First-principles data

Y3CdN (Imma) was studied in DFT (r2SCAN), where its shear elastic modulus equals 55 GPa and its elastic modulus equals 137 GPa.